Calculated properties

With r²SCAN on r²SCAN+rVV10 geometries, we obtain for a surface Zn atom (bonded to 4 O; 1.3 Å below the adsorbate-free surface's top heavy atom; Zn-O 1.96 to 2.02 Å; one of 2 alike) beside the adsorbed product of the step O-H* + O-GaMe2* → (O)2GaMe* + CH4 (earlier: GaMe3 binds at O-H and loses Me as CH4) on hydroxyl-terminated wurtzite ZnO(0001) with bridging OH at a surface density of 5.6 nm⁻² (surface coverage 0.92 nm⁻²) (remark: the slab has an unscreened polarization field; the product may have lower forms) a Bader atomic charge q(Zn) in the electronic ground state of 1.30 e, a Bader charge of Zn with the core hole (hole charge included) of 1.88 e and a full span of initial-state Zn 2p3/2 XPS shifts within the set of like atoms (highest − lowest) of 0.08 eV.